DFT results

| Crystal | Space group | Case | Functional | Remark | Smallest-magnitude principal value of the ²⁹Si hyperfine tensor [MHz] | ²⁹Si principal hyperfine coupling constant (intermediate in magnitude) [MHz] | ²⁹Si HF tensor principal value Aii (largest in magnitude) [MHz] |
|---|---|---|---|---|---|---|---|
| Si | - | substitutional Cr, charge -1, spin 3/2, about C3v symmetry, nucleus: Si with 3 Si at 2.32 Å and 1 Cr at 2.43 Å, 2.43 Å from the atom with the most spin | HSE06 | the isotropic part lacks core polarization | 34.7 | 34.7 | 35.3 |
| α-quartz SiO2 | - | interstitial F atom next to Sn incorporated on the Si sublattice, charge 0, spin 1/2, about C1 symmetry, nucleus: Si with 4 O at 1.60 to 1.62 Å, 3.98 Å from the atom with the most spin | HSE06 | HSE06, which gave the structure, may spread the hole too far; the isotropic part lacks core polarization | 0.45 | 0.97 | 1.06 |
| beta-Si3N4 | P63/m | vacancy of N, charge +2, spin 1/2, on the N site with 3 Si at a mean 1.73 Å, about Cs symmetry, nucleus: Si with 3 N at 1.68 Å, 3.49 Å from the atom with the most spin | HSE06 | this charge is never the stable one; the isotropic part lacks core polarization | -73.1 | -73.4 | -114 |
| zinc-blende SiC | - | missing Si atom next to O incorporated on the C sublattice, 3C polytype, charge -1, spin 1/2, about Cs symmetry, nucleus: Si with 4 C at 1.83 to 1.91 Å, 1.83 Å from the atom with the most spin | HSE06 | the isotropic part lacks core polarization | 29.2 | 29.4 | 31.1 |